DFT (r2SCAN) predicts that Zr8MnRu3O2 (R-3m, No. 166) has a rigidity modulus of 76 GPa and an elastic modulus of 197 GPa.
SCAN predicts that high-temperature hexagonal BaAl2O4 has a net magnetic moment μ of 0.00 μ_B/atom.
DFT (r2SCAN) gives a (100)-oriented PdGeF6 surface (Fm-3m, No. 225) a VBM depth below vacuum of 8.59 eV.
DFT (r2SCAN) gives Y5B (Pmmn, No. 59) (remark: the magnetic order is undecided) a largest atomic magnetic moment of 0.41 Bohr magnetons, a magnetic polarization J of 0.18 T, a magnitude of the spin polarization at the Fermi level of 2 % and a magnetic energy difference ΔE = E_other − EFM (lowest-energy other order) of 0.0 meV per magnetic atom.
r2SCAN+rVV10 gives La2Co2S5 (Cmc2_1, No. 36) a mass density of 5.04 g/cc, an energy above the convex hull of competing phases of 59 meV per atom and an atomization energy per atom of 5.33 eV/atom.
hybrid DFT (HSE06) predicts that Ba2Ni2O5 (R32, No. 155) has a net magnetic moment μ of 0.00 μ_B/atom.
DFT (r2SCAN) predicts that TiIn2C (P3m1, No. 156) has a mass density of 6.57 g/cc, an energy above the convex hull of competing phases of 345 meV per atom, an atomization energy per atom of 4.42 eV/atom and a N(EF) of 0.19 per eV per atom.
DFT (r2SCAN) predicts that Al2B5 (P-3m1, No. 164) has a net magnetic moment μ of 0.00 μ_B/atom.
DFT (r2SCAN) gives Sr4RuO6 (R-3c) a rigidity modulus of 56 GPa and an elastic modulus of 143 GPa.
the RPA on formation and cohesion (on r2SCAN's orbitals) predicts that Ti2BC (Cmcm, No. 63) (remark: from hcp Ti) has a random-phase-approximation (RPA) formation energy of -0.89 eV/atom.
DFT (r2SCAN) predicts that Sc3C4 (P4/mmm) has a mass density of 3.60 g/cc, an atomization energy per atom of 6.63 eV/atom and a N(EF) of 0.273 per eV per atom.
DFT (r2SCAN) predicts that Be3WN4 (P-43m, No. 215) has a net magnetic moment μ of 0.00 μ_B/atom.